DFT results

We ran DFT-HSE06 on Al2Te3 in Cc (at 1.5 GPa) and found that its calculated band gap E_g is 2.10 eV. As measured, Al2Te3 (phase not stated) at ambient pressure has a band gap of 2.5 eV.
We ran SCAN+rVV10 on tetragonal AgGaGeSe4 in I-4 and found that its conduction-band effective mass is 0.16 m₀.
When SrAsH in P21/m is calculated with rVV10+SOC, the mean atomic volume is 22.5 Å³/atom.
We ran DFT-r2SCAN on Ni2PtAg3Bi6 in R-3 (+0.5% biaxial strain in the (0001) plane) and found that its mean atomic volume is 23.4 Å³/atom.
When monoclinic CrGaNb2O8 in C2/m is calculated with DFT-PBEsol, the mean atomic volume is 12.5 Å³/atom.
We ran DFT-PBEsol on BaScGeF in P4/nmm (remark: without LO-TO splitting) and found that its highest optical phonon frequency at Γ is 250 1/cm.
We ran optB86b-vdW on monoclinic Hf3N2 in C2/m and found that its density of states N(E) averaged over approximately E_F ± 0.4 eV is 0.357 states/eV per atom.
We ran GW (G0W0 from HSE06) on Mg3ZnS2Se2 in R3m and found that its calculated direct band gap is 4.120 eV.
When orthorhombic Ti3Ta2NbW3Al3 in Imm2 is calculated with LAK (remark: doubtful: it includes the strain energy of another functional's geometry), the E_f is -0.22 eV per atom.
We ran DFT-PBEsol on NbTiSi4 in C2/m and found that its mean atomic volume is 14.2 Å³/atom.
When Sr4SeTe3 in Cmmm is calculated with TASK, the orientationally averaged effective hole mass (harmonic average) is 0.476 m₀.
When monoclinic Ac4N2Se2O in Cm is calculated with DFT-r2SCAN, the one-third of the trace of the high-frequency dielectric tensor is 5.360 and the directionally averaged long-wavelength refractive index is 2.315.
When orthorhombic Si4CGe3 in Amm2 (at 9 GPa) is calculated with DFT-r2SCAN, the mean atomic volume is 17.0 Å³/atom.
When rhombohedral MgCdO2 in R-3m (+1% biaxial strain in the (0001) plane) is calculated with DFT-r2SCAN, the calculated direct band gap is 2.432 eV.
When monoclinic NaLiCoSnO4 in P2/m is calculated with DFT-PBEsol (remark: doubtful: the cell and its end members may not have kept one structure), the Na2CoSnO4–Li2CoSnO4 mixing energy (P2/m endmembers as reference) is 30.80 meV atom⁻¹.
We ran DFT-r2SCAN on monoclinic Ag2CdThTe4 in P2/m and found that its mean atomic volume is 29.6 Å³/atom.
We ran MACE-MPA-0 (machine-learned potential) on hexagonal PtZn3 in P-6m2 and found that its wavenumber of the lowest-lying optical phonon at the Brillouin zone centre (negative if imaginary) is 60.22 1/cm.
When monoclinic In2AuBi3 in Cm is calculated with DFT-HSE06, the E_f is 0.03 eV per atom.
We ran DFT-PBEsol on rhombohedral Sc4In3N7 in R-3m and found that its elastic stiffness coefficient c13 is 99.76 GPa, its elastic stiffness coefficient c33 is 388.8 GPa, its elastic stiffness coefficient c44 is 114.6 GPa, its polycrystalline Poisson's ratio ν (Hill average) is 0.232, its isotropic aggregate V_P is 7.686 km/s and its transverse elastic wave velocity in the polycrystal is 4.539 km/s.
We ran DFT (LDA) on tetragonal ScMgPt2Al in I-4m2 and found that its mean atomic volume is 17.2 Å³/atom.
When orthorhombic TaTiVSi6 in Fmm2 is calculated with DFT-r2SCAN, the E_f is -0.34 eV per atom.
When trigonal SrSbBiO6 in P312 (+1.5% uniaxial strain along [11-20]) is calculated with DFT-PBEsol, the static dielectric constant is 10.8.
We ran PET-MAD-S 1.6 (machine-learned potential) on BaZnO2 in P3121 (-2% uniaxial strain along [1-100]) and found that its elastic strain energy is 1.617 meV atom⁻¹ and its σ (uniaxial, tension positive) is -1.613 GPa.
When Ga8P7As in F-43m is calculated with DFT-PBEsol, the wavenumber of the lowest-lying optical phonon at the Brillouin zone centre (negative if imaginary) is 70.18 1/cm, the κ_l,avg (300 K) is 49.45 W/mK and the isotopically pure lattice thermal conductivity κ_pure at 300 K, averaged over x, y and z is 51.69 W/mK.